DFT results

Ca3BaO [Pm-3m]; MACE-MPA-0 (machine-learned potential); bulk modulus K 26 GPa
Zn7SSe6 [Imm2, #44]; Stillinger-Weber (force field); bulk modulus K 69 GPa
rock-salt SnSb [Fm-3m]; PET-MAD-S 1.6 (machine-learned potential); bulk modulus K 57 GPa
Fe2PtNi5 [Cmmm]; EAM (force field); bulk modulus K 177 GPa